First-principles data

We ran PET-MAD-S 1.6 (machine-learned potential) on BeCuSn2As4 (I-4) and found that its bulk modulus is 65 GPa.
We ran r²SCAN on Pd3Ni3Cd2 (Pmmm) and found that its bulk modulus is 151 GPa.
We ran SevenNet-l3i5 (machine-learned potential) on MgIr2Sn2 (P-3m1) and found that its bulk modulus is 121 GPa.
We ran MACE-MPA-0 (machine-learned potential) on V6PdGa (Pm-3) and found that its bulk modulus is 137 GPa.
We ran PET-OMAD-S (machine-learned potential) on ordered ScPdCuGa0.5Al0.25In0.25 (I-42m) and found that its bulk modulus is 117 GPa.
When NiPtBi2O8 (P2/m) is calculated with PET-OMat-S (machine-learned potential), the bulk modulus is 138 GPa.
We ran GGA-PBEsol on LiGaSe2 (P-4m2) and found that its bulk modulus is 41 GPa.
We ran MACE-MPA-0 (machine-learned potential) on TiW2Ga3 (Cmmm) and found that its bulk modulus is 179 GPa.
When MnCo2In3 (P4/mmm) is calculated with SevenNet-0 (machine-learned potential), the bulk modulus is 102 GPa.
When K3WO4F (P-43m) is calculated with PET-OMat-S (machine-learned potential), the bulk modulus is 26 GPa.
We ran GGA-PBEsol on ordered CuAl0.5Ga0.5S0.5Se1.5 (P1) and found that its bulk modulus is 76 GPa.
When bct Sn (I4/mmm) is calculated with r²SCAN, the bulk modulus is 51 GPa. When it is measured, the bulk modulus is 56.65 GPa (body-centered tetragonal, high-pressure phase, extrapolated to zero pressure, diamond anvil XRD).
When SbSeCl (P6_3mc) is calculated with rev-vdW-DF2, the bulk modulus is 25 GPa.
We ran PET-MAD-S 1.6 (machine-learned potential) on CsAsH (C2/m) and found that its bulk modulus is 11 GPa.
We ran EAM (force field) on Mo3Cu (Pm-3n) and found that its bulk modulus is 198 GPa.
When YSc2GaC (P4/mmm) (on the lattice of YSc2AlC) is calculated with r²SCAN, the bulk modulus is 90 GPa.
We ran PET-OMat-S (machine-learned potential) on CdTiPt6 (P4/mmm) and found that its bulk modulus is 201 GPa.
We ran SevenNet-l3i5 (machine-learned potential) on PbCa3O4 (Pm-3m) and found that its bulk modulus is 94 GPa.
We ran MACE-MPA-0 (machine-learned potential) on MoAu3 (R-3m) and found that its bulk modulus is 150 GPa.
We ran MACE-MPA-0 (machine-learned potential) on Sn2HfGe3Se12 (P1) and found that its bulk modulus is 10 GPa.
We ran EAM (force field) on Pt3Cu3Al2 (Pmmm) (remark: doubtful: it relaxed to a cell whose proportions differ from the given one's by over 8%) and found that its bulk modulus is 163 GPa.
We ran optPBE-vdW on Au2ZnIn3 (Pn-3m) (at the lattice parameters of Au2Al3Zn) and found that its bulk modulus is 189 GPa.
When Sc4PdPt2Ga (R-3m) is calculated with GGA-PBEsol, the bulk modulus is 127 GPa.
When GeSi5C6 (P-4m2) is calculated with GFN1-xTB (tight binding), the bulk modulus is 198 GPa.